[DFT-r2SCAN] YBi2O4I [P4/mmm]: I NQCC (absolute value) = 231 MHz, highest pure quadrupole resonance frequency of iodine = 69.4 MHz
[DFT-r2SCAN] NbVInC (niobium vanadium indium carbide) [P-3m1, trigonal]: relative change in magnetic moment per unit volumetric strain, (dM/M)/(dV/V) = 13.5, modulus of hydrostatic compression = 158 GPa